Computed values

the L12 Al3Sc(111) / Si-terminated fluorite NiSi2(111) junction (listed from the bottom up, matched at 3:7 surface cells, strained by up to 0.3%, each crystal's close-packed rows turned from the last one's by 11°) was studied in PBEsol (remark: the same calculation in r2SCAN missed its lab check; an idealized interface), where its work of adhesion (between the lower Al3Sc and the upper NiSi2) equals 2.02 J/m².
the bcc W(110) / fcc Rh(111) junction (listed from the bottom up, matched at 5:6 surface cells, strained by up to 1.9%, each crystal's close-packed rows turned from the last one's by 19°) was studied in r²SCAN (remark: this method missed its lab check; an idealized interface; it has moments that may be an artifact; a lower structure may exist), where its work of adhesion (between the lower W and the upper Rh) equals 5.25 J/m².
the C54 TiSi2(001) / 4 atomic planes of bcc W(110) / C54 TiSi2(001) junction (listed from the bottom up, matched at 4:11:4 surface cells, strained by up to 2.2%, each crystal's close-packed rows turned from the last one's by 13° then 13°, with a the shortest axis and c the longest) was studied in PBEsol (remark: the same calculation in r2SCAN missed its lab check; an idealized interface), where its work of adhesion (between the W and the upper TiSi2) equals 4.46 J/m².
the coincidence interface of Cu(111) with N-terminated WC-type TaN(0001) (matched at 4:3 surface cells, rotated by 30°, TaN strained by -0.6% and -0.6%) was studied in RPBE (remark: the same calculation in r2SCAN missed its lab check; an idealized interface; the parted face is only metastable), where its work of adhesion equals 1.20 J/m².
Within PBEsol, the C11b MoSi2(110) / CsCl-type RhAl(110) junction (listed from the bottom up, matched at 8:11 surface cells, strained by up to 2.2%, each crystal's close-packed rows turned from the last one's by 13°) (remark: the same calculation in r2SCAN missed its lab check; an idealized interface) is found to have a work of adhesion (between the lower MoSi2 and the upper RhAl) of 3.06 J/m².
Within r²SCAN, the CsCl-type RuSi(110) / 4 atomic planes of hcp Ru(0001) / CsCl-type RuSi(110) junction (listed from the bottom up, matched at 8:15:8 surface cells, strained by up to 1.1%, close-packed rows parallel) (remark: this method missed its lab check; an idealized interface) is found to have a work of adhesion (between the Ru and the upper RuSi) of 4.02 J/m².
the face-centred cubic Rh(111) contact with a 7-atomic-layer rocksalt-structure TiN(111) interlayer, Ti-terminated (listed from the bottom up, matched at 9:7:9 surface cells, strained by up to 1.2%, each crystal's close-packed rows turned from the last one's by 19° then 19°, the two leads twinned) was studied in r²SCAN (remark: this method missed its lab check; an idealized interface), where its work of adhesion (between the TiN and the upper Rh) equals 5.50 J/m².
Within RPBE, the RuSi(110)/TiN(111)/RuSi(110) sandwich with CsCl-type RuSi and 7 atomic planes of N-terminated rock-salt TiN (listed from the bottom up, matched at 7:11:7 surface cells, strained by up to 2.6%, each crystal's close-packed rows turned from the last one's by 17° then 17°) (remark: the same calculation in r2SCAN missed its lab check; an idealized interface) is found to have a work of adhesion (between the lower RuSi and the TiN) of 0.96 J/m² and a work of adhesion (between the TiN and the upper RuSi) of 0.98 J/m².
the W/TaN/W trilayer of bcc W(110) and N-terminated rock-salt TaN(111), 7 atomic planes thick (listed from the bottom up, matched at 6:5:6 surface cells, strained by up to 1.3%, each crystal's close-packed rows turned from the last one's by 19° then 19°) was studied in RPBE (remark: the same calculation in r2SCAN missed its lab check; an idealized interface; a lower structure may exist), where its work of adhesion (between the TaN and the upper W) equals 1.87 J/m².
the bcc Mo(110) / 7 atomic planes of N-terminated rock-salt TaN(111) / bcc Mo(110) junction (listed from the bottom up, matched at 6:5:6 surface cells, strained by up to 0.9%, each crystal's close-packed rows turned from the last one's by 19° then 19°) was studied in r²SCAN (remark: this method missed its lab check; an idealized interface), where its work of adhesion (between the TaN and the upper Mo) equals 2.60 J/m².
the hcp Ru(0001) / 3 atomic planes of Ta-terminated WC-type TaN(0001) / hcp Ru(0001) junction (listed from the bottom up, matched at 16:13:16 surface cells, strained by up to 1.4%, each crystal's close-packed rows turned from the last one's by 14° then 14°) was studied in r²SCAN (remark: this method missed its lab check; an idealized interface; a layer is distorted or partly rebuilt; a lower structure may exist), where its work of adhesion (between the TaN and the upper Ru) equals 5.76 J/m².
the coincidence interface of Cu(111) with Ti(0001) (matched at 4:3 surface cells, rotated by 30°, Ti strained by -0.6% and -0.6%) was studied in r²SCAN (remark: this method missed its lab check; an idealized interface), where its work of adhesion equals 3.37 J/m².
Within r²SCAN, the CsCl-type RuAl(110) / Si-terminated fluorite NiSi2(111) junction (listed from the bottom up, strained by up to 1.4%, each crystal's close-packed rows turned from the last one's by 9°) (remark: this method missed its lab check; an idealized interface; it has moments that may be an artifact) is found to have a work of adhesion (between the lower RuAl and the upper NiSi2) of 3.06 J/m².
the hcp-Re(0001)/fcc-Cu(111) heterointerface (listed from the bottom up, matched at 13:16 surface cells, strained by up to 0.8%, each crystal's close-packed rows turned from the last one's by 14°) was studied in RPBE (remark: the same calculation in r2SCAN missed its lab check; an idealized interface), where its work of adhesion (between the lower Re and the upper Cu) equals 2.57 J/m².
Within RPBE, the C11b MoSi2(110) / 3 atomic planes of Ta-terminated rock-salt TaN(111) / C11b MoSi2(110) junction (listed from the bottom up, matched at 3:7:3 surface cells, strained by up to 3.3%, each crystal's close-packed rows turned from the last one's by 19° then 19°) (remark: the same calculation in r2SCAN missed its lab check; an idealized interface) is found to have a work of adhesion (between the TaN and the upper MoSi2) of 4.24 J/m².
the CsCl-type RuAl(110) / 6 atomic planes of rock-salt TiN(001) / CsCl-type RuAl(110) junction (listed from the bottom up, matched at 7:10:7 surface cells, strained by up to 0.9%, each crystal's close-packed rows turned from the last one's by 9° then 9°) was studied in PBEsol (remark: the same calculation in r2SCAN missed its lab check; an idealized interface), where its work of adhesion (between the TiN and the upper RuAl) equals 2.25 J/m².
Ru(0001) under a methylated silica monolayer that faces it with 2 methyl groups and 2 hydroxyl groups per Si8O12 cell (a model of a low-k dielectric) was studied in rev-vdW-DF2 (remark: not checked against measurements; an idealized interface), where its work of adhesion equals 0.226 J/m².
Within r²SCAN, the C54 TiSi2(001) / 4 atomic planes of Mo2N (fcc metal with ordered N in half of its octahedral holes)(001) / C54 TiSi2(001) junction (listed from the bottom up, matched at 7:8:7 surface cells, strained by up to 2%, each crystal's close-packed rows turned from the last one's by 14° then 14°, with a the shortest axis and c the longest) (remark: this method missed its lab check; an idealized interface; it has moments that may be an artifact) is found to have a work of adhesion (between the Mo2N and the upper TiSi2) of 3.08 J/m².
Within r²SCAN, the hcp Ru(0001) / 7 atomic planes of Ti-terminated rock-salt TiN(111) / hcp Ru(0001) junction (listed from the bottom up, matched at 9:7:9 surface cells, strained by up to 1.6%, each crystal's close-packed rows turned from the last one's by 19° then 19°) (remark: this method missed its lab check; an idealized interface) is found to have a work of adhesion (between the TiN and the upper Ru) of 5.13 J/m².
Within r2SCAN+rVV10, the coincidence interface of RuAl(110) with Ta-terminated WC-type TaN(0001) (matched at 6:10 surface cells, rotated by 24.7°, TaN strained by 1.6% and -0.5%) (remark: the same calculation in r2SCAN missed its lab check; an idealized interface) is found to have a work of adhesion of 5.66 J/m².
Within r2SCAN+rVV10, the coincidence interface of RuAl(110) with Al-terminated α-Al2O3(0001) (matched at 8:5 surface cells, rotated by 0°, Al2O3 strained by 2.3% and 0.3%) (remark: the same calculation in r2SCAN missed its lab check; an idealized interface; a lower structure may exist; the conductor's atoms have changed the termination; the interface was relaxed in a higher electronic state) is found to have a work of adhesion of 2.38 J/m².
Within RPBE, the coincidence interface of Al-terminated θ-CuAl2(001) with N-terminated WC-type TaN(0001) (matched at 3:15 surface cells, rotated by 15°, TaN strained by 0.1% and -3.7%) (remark: the same calculation in r2SCAN missed its lab check; an idealized interface; the partner is strained, as a thick film wouldn't be; a lower structure may exist; the parted face is only metastable) is found to have a work of adhesion of 3.50 J/m² and a work of separation (each face keeping its interfacial atoms) of 3.96 J/m².
Within r²SCAN, the bcc Mo(001) / Al-terminated θ-CuAl2(001) junction (listed from the bottom up, matched at 4:1 surface cells, strained by up to 2.5%, each crystal's close-packed rows turned from the last one's by 45°) (remark: this method missed its lab check; an idealized interface; it has moments that may be an artifact) is found to have a work of adhesion (between the lower Mo and the upper CuAl2) of 4.48 J/m².
Within PBEsol, the hcp Ru(0001) / B20 PdAl(001) junction (listed from the bottom up, matched at 15:4 surface cells, strained by up to 1%, each crystal's close-packed rows turned from the last one's by 7°) (remark: the same calculation in r2SCAN missed its lab check; an idealized interface) is found to have a work of adhesion (between the lower Ru and the upper PdAl) of 3.21 J/m².